Computed values

## trigonal Ra2SrPo3 (10-10) (space group P-3m1), film thickness 8.7 Å
HISS results
remark: doubtful: it includes the strain energy of another functional's geometry
γ_surf: 0.6 J m⁻²

## K2Ba2Hg2BiSb (space group P-4m2)
DD-r2SCANH results
theoretical bandgap energy: 1.3 eV

## YB4 (space group P4/mbm), In substituting for Y, 1 in 8
DFT-r2SCAN results
density of states N(E) averaged over approximately EF ± 0.4 eV: 0.126 states/eV per atom

## CaSnGeP2 (space group R3m)
HSE03 results
theoretical bandgap energy: 0.2 eV

## tetragonal Zr2PdNi3In2 (space group P-4m2), neutral Zr-on-In antisite, simulation box of 32 atoms
optB88-vdW results
density of states N(E) averaged over approximately EF ± 0.4 eV: 0.687 states/eV per atom

## triclinic BiTaO4 (space group P-1), Ru dopant on a Bi site (site 2 of 2), 1/4 substitution
DFT-PBEsol results
theoretical electronic gap between occupied and empty levels: 0.411 eV

## tetragonal Cs2CuAuI6 (100) (space group I4/mmm), film thickness 16.1 Å
DFT-HSE06 results
nearest-neighbor distance averaged over all atoms: 2.885 Å
film thickness t from the outermost nuclear positions: 16.27 Å
minimum distance between any two atoms: 2.437 Å

## BiInTe3 (space group P21/m), sheet, 2 layers
DFT-r2SCAN results
ionization potential (IP): 5.2 eV

## rhombohedral BaSrTl2I6 (space group R3)
DFT-HSE06 results
enthalpy of formation: -1.5 eV per atom

## monoclinic InGa5Al2P8 (space group Pm), neutral In-on-P antisite (site 6 of 8), simulation box of 32 atoms
DFT-HSE06 results
theoretical electronic gap between occupied and empty levels: 0.000 eV

## triclinic Ag2SnAsSe4 (space group P1), neutral As vacancy, 32-atom cell, μi = μi(pure element)
DFT-PBEsol results
formation energy E_f: 0.2 eV

## trigonal Zr4Sb2AsP (space group P-3m1), neutral Sb vacancy, simulation box of 32 atoms
OFR2 results
density of states N(E) averaged over approximately EF ± 0.4 eV: 0.426 states/eV per atom